ordered GeSe0.25S1.75, free-standing 2D crystal / PBEsol (remark: doubtful) / electron affinity: 5.68 eV
ilmenite-type ZnTiO3 in R-3, rhombohedral, biaxially strained by -2.4% in the (11-20) plane / MACE-MPA-0 (machine-learned potential) / energy relative to the unstrained cell: 10.82 meV/atom / mean in-plane stress, positive in tension: -6.926 GPa